Calculated properties

| Compound | Symmetry | Case | Theory | Remark | Result |
|---|---|---|---|---|---|
| Cr<sub>2</sub>MnTi | F-43m, No. 216 | neutral Va<sub>Ti</sub>, supercell size: 32 atoms, reference: pure elements | r²SCAN | doubtful: the cells may be in different spin or electronic states, so their differences needn't come from the stated change | energy of formation -0.92 eV |
| TaNbMoP3 | Amm2 | (010) surface, 8.1 Å film | r2SCAN+SOC | doubtful: the cells may differ in a second way, such as a distortion that only some of them made, so their differences needn't come from the stated change | vacuum work function 4.32 eV |